Simulation summary

Q: What does DD-PBE0 on HSE06 geometries give for Sc$_{Al}$-C$_{N}$ in aluminum nitride (S = 1/2 center, net charge 0, symmetry ~C3v)?
A: The spin population summed over all Al atoms is 0.04 electrons, the spin population summed over all C atoms is 0.68 electrons, the spin population summed over all N atoms is 0.15 electrons and the spin population summed over all Sc atoms is 0.14 electrons.